Simulation summary

Compound & Symmetry & Case & Method & Remark & Formation energy [eV] \\
\hline
Sn$_{2}$Si$_{5}$Ge$_{7}$ & P1, #1 & neutral Ge vacancy defect (VGe) (site 7 of 7), 28-atom cell, from the pure elements & PBEsol & - & 1.9 \\
Ti$_{2}$Rh$_{9}$Zn & P4/mmm, #123 & neutral Ti antisite on the Zn site (TiZn), 48-atom cell, from the pure elements & PET-OMAD-S (machine-learned potential) & - & -2.1 \\
TiNb$_{2}$Ru$_{4}$Al & R$\bar{3}$m, #166 & neutral Ti antisite on the Nb site (TiNb), 32-atom cell, from the pure elements & optB88-vdW & doubtful: it includes the strain energy of another functional's geometry & -1.3 \\
CaLa$_{2}$SbN & P4/mmm, #123 & neutral O in an interstitial position (O$_\text{i}$), 30-atom cell, from the pure elements & LDA & doubtful: it includes the strain energy of another functional's geometry & -4.1 \\
MnTa$_{2}$F$_{12}$ & - & neutral F vacancy defect (VF) (site 6 of 6) in a sheet, 30-atom cell, from the pure elements & HSE06 & doubtful: it includes the strain energy of another functional's geometry & 5.4 \\
VRh$_{7}$ & Fm$\bar{3}$m, #225 & neutral Rh vacancy defect (Va$_\text{Rh}$) (next to 10 Rh and 2 V), 32-atom cell, Rh-rich & r2SCAN+SOC & doubtful & 2.2 \\
In$_{2}$Al$_{5}$AsSb$_{6}$ & Imm2, #44 & neutral O in an interstitial position (O$_\text{i}$), 28-atom cell, from the pure elements & HSE06 & - & -1.8 \\
Ta$_{3}$As & P1, #1 & neutral C in an interstitial position (C$_\text{i}$), 32-atom cell, As-rich & HSE06 & doubtful: it includes the strain energy of another functional's geometry & 0.7 \\
ordered GaP$_{0.75}$Sb$_{0.25}$ & I$\bar{4}$2m, #121 & neutral P vacancy defect (VP) (site 1 of 2), 32-atom cell, from the pure elements & r2SCAN & - & 3.5 \\
La$_{2}$PdAgGe$_{2}$ & P$\bar{6}$m2, #187 & neutral Pd vacancy defect (VPd), 24-atom cell, from the pure elements & PET-MAD-S 1.6 (machine-learned potential) & - & 1.6 \\
Pb$_{4}$S$_{2}$SeTe & R$\bar{3}$m, #166 & neutral S antisite on the Se site (SSe), 32-atom cell, from the pure elements & HSE06 & doubtful: it includes the strain energy of another functional's geometry & 0.2 \\
Ti7TaC4 & R3m & neutral C vacancy (next to 6 Ti), 24-atom cell, from the pure elements & r2SCAN+SOC & doubtful: it includes the strain energy of another functional's geometry & 3.2 \\
CrRh$_{4}$Ga$_{3}$ & R$\bar{3}$m, #166 & neutral Rh vacancy defect (VRh) (14-fold site), 32-atom cell, from the pure elements & r2SCAN & - & 1.7 \\
Y$_{5}$Rh$_{2}$Au & Fmmm, #69 & neutral Au antisite on the Y site (AuY) (4-fold site), 32-atom cell, from the pure elements & PBEsol & - & -0.8 \\
YPdAl$_{5}$ & P4/mmm, #123 & neutral Pd vacancy defect (VPd), 28-atom cell, from the pure elements & LDA & doubtful: it includes the strain energy of another functional's geometry & 3.4 \\
D03 Mg$_{3}$Y & Fm$\bar{3}$m, #225 & neutral Y vacancy defect (VY), 32-atom cell, Y-rich & r2SCAN & - & 0.6 \\
FeCo5Ni12 & Cmmm & neutral Co vacancy (site 3 of 3), 36-atom cell, from the pure elements & r2SCAN & - & 1.7 \\
Cd$_{7}$ZnSeTe$_{7}$ & R3m, #160 & neutral Te vacancy defect (VTe) (site 6 of 7), 48-atom cell, from the pure elements & HSE06 & doubtful: it includes the strain energy of another functional's geometry & 2.8 \\
Y$_{10}$In$_{3}$Sn$_{3}$ & P$\bar{6}$2m, #189 & neutral Y vacancy defect (VY) (next to 3 In, 3 Sn and 2 Y), 32-atom cell, from the pure elements & r2SCAN+rVV10 & - & 3.0 \\
Sc$_{4}$RuCu$_{2}$Zn & R$\bar{3}$m, #166 & neutral Ru vacancy defect (VRu), 32-atom cell, from the pure elements & SevenNet-0 (machine-learned potential) & - & 1.6 \\
Lu2ScAlO6 & R3 & neutral O interstitial, 40-atom cell, from the pure elements & HSE06 & doubtful: it includes the strain energy of another functional's geometry & 0.8 \\
Ti3ZnCN & P-3m1 & neutral Zn-on-Ti antisite (next to 3 N), 48-atom cell, from the pure elements & MS-PBEl & doubtful: it includes the strain energy of another functional's geometry & 2.3 \\
Ga$_{8}$PAs$_{4}$Sb$_{3}$ & Cm, #8 & neutral As vacancy defect (VAs) (site 4 of 4), 32-atom cell, from the pure elements & MACE-MPA-0 (machine-learned potential) & - & 2.4 \\
CaZn & Cmcm, #63 & neutral Zn vacancy defect (VZn), 24-atom cell, Ca-rich & HSE06 & doubtful: it includes the strain energy of another functional's geometry & 0.3 \\
Hf$_{4}$ZnInC$_{2}$ & P$\bar{6}$m2, #187 & neutral Hf antisite on the Zn site (HfZn), 32-atom cell, from the pure elements & HSE06 & doubtful: it includes the strain energy of another functional's geometry & 0.6 \\
NbFe$_{8}$Al$_{3}$ & P3m1, #156 & neutral Fe vacancy defect (VFe) (site 4 of 4), 36-atom cell, from the pure elements & PBEsol & - & 1.5 \\
Sc4AuAg2In & R-3m & neutral Au vacancy, 32-atom cell, from the pure elements & r2SCAN+SOC & doubtful: it includes the strain energy of another functional's geometry & 2.9 \\
In$_{5}$Al$_{2}$PAs$_{6}$ & Imm2, #44 & neutral As vacancy defect (VAs) (site 1 of 6), 28-atom cell, from the pure elements & PET-OMat-S (machine-learned potential) & - & 3.3 \\
ScHf$_{2}$ZrN$_{4}$ & P2/m, #10 & neutral Sc vacancy defect (VSc), 32-atom cell, from the pure elements & PBEsol & - & 3.7 \\
VPtGa & I4mm, #107 & neutral Ga vacancy defect (Va$_\text{Ga}$), 27-atom cell, from the pure elements & PET-MAD-S 1.6 (machine-learned potential) & - & 1.7 \\
Ta$_{6}$CN$_{2}$ & P$\bar{3}$m1, #164 & neutral Ta vacancy defect (VTa) (site 2 of 3), 36-atom cell, from the pure elements & PBEsol & - & 3.1 \\
Ti$_{4}$Ta$_{3}$NbC$_{8}$ & P$\bar{1}$, #2 & neutral Ti vacancy defect (VTi) (site 2 of 2), 32-atom cell, from the pure elements & HSE06 & doubtful: it includes the strain energy of another functional's geometry & 7.2 \\